Calculated properties

## HgCoAs₂O₇ in C2/c
PBE+U results
largest atomic spin magnetic moment: 2.720 Bohr magnetons

## BaSrMn₂O₅ in Pmc2₁, ferromagnetic
DFT-PBEsol results
largest atomic spin magnetic moment: 3.945 Bohr magnetons

## GdLuO₃ in P3m1
DFT-PBEsol results
largest atomic spin magnetic moment: 6.772 Bohr magnetons

## V₂Se₂O₁₁ in C2/c
PBE+U results
largest atomic spin magnetic moment: 0.000 Bohr magnetons

## VNbSe₄ in P2₁/c, ferromagnetic
HSEsol results
largest atomic spin magnetic moment: 1.803 Bohr magnetons

## TiMnO₄ in Cmmm
revPBE results
largest atomic spin magnetic moment: 2.715 Bohr magnetons

## TiGaAl₂Sb₄ in P4̄m2
DFT-r2SCAN results
largest atomic spin magnetic moment: 0.911 Bohr magnetons

## Cs₃MnFe₂F₉ in P6₃/mmc
DFT-r2SCAN results
largest atomic spin magnetic moment: 4.600 Bohr magnetons

## CuPbF6 in P-1
HSEsol results
largest atomic spin magnetic moment: 0.852 Bohr magnetons

## SrCo₄CrO₇ in Cmc2₁
DFT-r2SCAN results
largest atomic spin magnetic moment: 2.840 Bohr magnetons

## BiMn₅Ni₂O₁₂ in Cm
PBE+U results
largest atomic spin magnetic moment: 3.950 Bohr magnetons

## MnPtF₆ in R3̄
HSEsol results
remark: not the ground state
largest atomic spin magnetic moment: 4.122 Bohr magnetons